Calculated properties

Compound  Symmetry  System  Theory  Result  measured
NaSiBO₄  P6₃  NM calculation  r2SCAN  density 2.93 g/cm³; cohesive energy 6.03 eV/atom  -
cadmium hafnium oxide (CdHfO₃)  Pnc2  -  PBE  density 8.59 g/cm³; energy above competing phases 76 meV/atom; cohesive energy 5.71 eV/atom  -
lithium niobium telluride (LiNb₃Te₆)  P3̄m1  -  r2SCAN+D4  density 6.88 g/cm³; energy above competing phases 14 meV/atom; states at Fermi level 0.49 per eV per atom  -
beryllium aluminum oxide (BeAl₂O₄)  Fd3̄m  -  r2SCAN  density 3.71 g/cm³; energy above competing phases 50 meV/atom  BeAl2O4 (orthorhombic, Pnma): density 3.76 g/cm³ (theoretical density)
MgIrGa2  Fm-3m  -  PBE  density 9.59 g/cm³; energy above competing phases 123 meV/atom; cohesive energy 3.79 eV/atom; states at Fermi level 0.34 per eV per atom  -
Pt4Se3S  P-42m  -  r2SCAN+rVV10  density 10.56 g/cm³; energy above competing phases 54 meV/atom; cohesive energy 4.82 eV/atom  -
Sb₂S₃  P2₁/m  -  r2SCAN+rVV10  density 4.15 g/cm³; energy above competing phases 44 meV/atom; cohesive energy 3.24 eV/atom  Sb2S3 (Pnma): density 4.64 g/cm³ (288 to 298 K), cohesive energy 3.12 eV per atom (heats of formation)
rubidium potassium niobium oxide (RbKNb₂O₆)  P4mm  -  r2SCAN  density 5.05 g/cm³; energy above competing phases 19 meV/atom; cohesive energy 5.88 eV/atom  -
PdCs₂I₄Cl₂  I4/mmm  -  r2SCAN  density 4.47 g/cm³; energy above competing phases 30 meV/atom; cohesive energy 2.55 eV/atom  -
TaOCl₂  C2/m  -  r2SCAN+rVV10  density 5.59 g/cm³; energy above competing phases -10 meV/atom; cohesive energy 5.61 eV/atom  -
MoIr  P4/mmm  -  r2SCAN  density 16.22 g/cm³; energy above competing phases 22 meV/atom; cohesive energy 6.69 eV/atom; states at Fermi level 0.45 per eV per atom  -
rubidium barium iridium oxide (Rb₂Ba₂Ir₂O₉)  P3̄m1  -  r2SCAN  density 6.86 g/cm³; cohesive energy 4.69 eV/atom  -
sodium titanium fluoride (NaTiF₅)  P2₁/m  -  r2SCAN+rVV10  density 2.93 g/cm³; cohesive energy 4.99 eV/atom  -
lutetium copper beryllium sulfide (LuCu₃BeS₄)  Pc  -  r2SCAN  density 5.49 g/cm³; cohesive energy 4.47 eV/atom  -
Nb₆Ni₇Ga₆ intermetallic  P3m1  -  PBE  density 7.87 g/cm³; energy above competing phases 23 meV/atom; cohesive energy 5.14 eV/atom; states at Fermi level 0.18 per eV per atom  -
Ca₃CdSn₂ intermetallic  P4/mmm  -  PBEsol  density 4.81 g/cm³; states at Fermi level 0.43 per eV per atom  -
zinc manganese sulfide (Zn₃MnS₄)  Pmc2₁  -  r2SCAN  density 3.93 g/cm³; energy above competing phases 8 meV/atom; cohesive energy 3.44 eV/atom  -
Co₃Ca₂Ge₄Si  Ibam  -  r2SCAN  density 5.98 g/cm³; energy above competing phases 79 meV/atom; cohesive energy 4.24 eV/atom; states at Fermi level 0.32 per eV per atom  -
IrGa₃ intermetallic  Pm3̄n  -  PBE  density 10.93 g/cm³; cohesive energy 4.06 eV/atom; states at Fermi level 0.33 per eV per atom  -
CsNa5As2  P-3m1  -  r2SCAN+rVV10  density 2.80 g/cm³; energy above competing phases 48 meV/atom; cohesive energy 2.05 eV/atom; states at Fermi level 0.06 per eV per atom  -
sodium ruthenium oxide (NaRuO₃)  Im3̄  -  r2SCAN  density 5.30 g/cm³; cohesive energy 4.54 eV/atom  -
AlRbGe₂O₆  P1  -  r2SCAN+rVV10  density 3.64 g/cm³; energy above competing phases 63 meV/atom; cohesive energy 5.24 eV/atom  -
EuGa2Al2  I4/mmm  -  r2SCAN  density 5.75 g/cm³; cohesive energy 3.50 eV/atom; states at Fermi level 0.29 per eV per atom  -
Sc₂Ni₂Sn intermetallic  P4/mbm  -  r2SCAN  density 6.43 g/cm³; energy above competing phases 7 meV/atom; cohesive energy 4.72 eV/atom; states at Fermi level 0.69 per eV per atom  -